Crystal, System, Theory, Remark, Mean static electronic polarizability volume α′ [Å³]
gaseous CoCl(OH), name: chloro(hydroxo)cobalt, ωB97M-V without VV10//ωB97X-D3(BJ), not checked against measurements, 6.82
gaseous Ir(allyl)2, name: bis(allyl)iridium, ωB97M-V without VV10//ωB97X-D3(BJ), not checked against measurements, 16.2
gaseous Ga(SiH3)3, name: tris(silyl)gallium, ωB97M-V without VV10//ωB97X-D3(BJ), not checked against measurements, 19.6
gaseous Al(SH), name: (sulfanyl)aluminium, ωB97M-V without VV10//ωB97X-D3(BJ), not checked against measurements, 9.55
gaseous Ir(MeCp)2, name: bis(methylcyclopentadienyl)iridium, ωB97M-V without VV10//ωB97X-D3(BJ), not checked against measurements, 25.1
gaseous AlMe(OSiH3), name: methyl(siloxo)aluminium, ωB97M-V without VV10//ωB97X-D3(BJ), not checked against measurements, 12.2
gaseous AgI, name: silver monoiodide, ωB97M-V without VV10//ωB97X-D3(BJ), not checked against measurements, 9.69
gaseous ZrCl2(OiPr), name: dichloro(isopropoxo)zirconium, ωB97M-V without VV10//ωB97X-D3(BJ), not checked against measurements, 17.4
gaseous TaHCl3, name: trichlorohydridotantalum, ωB97M-V without VV10//ωB97X-D3(BJ), not checked against measurements, 13.0
gaseous BFI, name: fluoroiodoboron, ωB97M-V without VV10//ωB97X-D3(BJ), not checked against measurements, 7.89
gaseous MgMe(NH2), name: amido(methyl)magnesium, ωB97M-V without VV10//ωB97X-D3(BJ), not checked against measurements, 7.56
gaseous GeH2(NMe3), name: dihydrido(trimethylamine)germanium, ωB97M-V without VV10//ωB97X-D3(BJ), not checked against measurements, 13.3
gaseous SnF2I, name: difluoroiodotin, ωB97M-V without VV10//ωB97X-D3(BJ), not checked against measurements, 11.2
gaseous InH3(AsH3), name: (arsine)trihydridoindium, ωB97M-V without VV10//ωB97X-D3(BJ), not checked against measurements, 11.7
gaseous NbOF3, name: trifluorooxoniobium, ωB97M-V without VV10//ωB97X-D3(BJ), not checked against measurements, 5.71
gaseous RuCpEt, name: (cyclopentadienyl)(ethyl)ruthenium, ωB97M-V without VV10//ωB97X-D3(BJ), not checked against measurements, 16.7